Zn5CoMo6O24 in P-4m2 was studied in r2SCAN+U, where its cell volume per atom equals 30.2 Å3/atom.
hexagonal PI<sub>3</sub> in P6<sub>3</sub> was studied in AFQMC on cohesion (with the RPA's size correction), where its AFQMC atomization energy per atom equals 2.04 eV per atom and its correlation fraction of the cohesive energy (E<sub>coh</sub>^corr/E<sub>coh</sub>) equals 72 %.